crystal & space group & method & result \\
\hline
Au$_{2}$Sb$_{3}$ & R$\bar{3}$m & r²SCAN+rVV10 & Au 5d PDOS at E$_{F}$ (states/eV/Au atom) 0.12; Sb 5s PDOS at E$_{F}$ (states/eV/Sb atom) 0.052; Sb 5p PDOS at E$_{F}$ (states/eV/Sb atom) 0.61 \\
Hf$_{4}$InN$_{2}$S & P$\bar{6}$m2 & DFT-r2SCAN & In 5s PDOS at E$_{F}$ (states/eV/In atom) 0.018; In 5p PDOS at E$_{F}$ (states/eV/In atom) 0.16; Hf 5d PDOS at E$_{F}$ (states/eV/Hf atom) 0.48; N 2p PDOS at E$_{F}$ (states/eV/N atom) 0.068; S 3p PDOS at E$_{F}$ (states/eV/S atom) 0.042 \\